Fm-3m NaBr(100) on Fm-3m LiI(100) / r2SCAN+rVV10 with HSE06 band edges / valence-band edge of NaBr above that of LiI -1.37 eV / conduction-band edge of NaBr above that of LiI -0.992 eV
ZnMnO2 (space group Pna21) / hybrid DFT (HSE06) / theoretical minimum direct band gap 2.19 eV
ZrSiO4(110) on top of TiO2(100) (P42/mnm), lattice match 2 / r2SCAN+rVV10 / work of separation W_sep 1.94 J m⁻² / minimum atom–atom distance between film and substrate 1.94 Å / dipole potential step across the interface 0.210 eV
film of TmMg(100) on SrO(100) / r2SCAN+rVV10 with HSE06 band edges (remark: this method failed a lab check: a barrier's change between two metals on one substrate; 4f levels left out) / n-SBH 0.353 eV / p-SBH 4.42 eV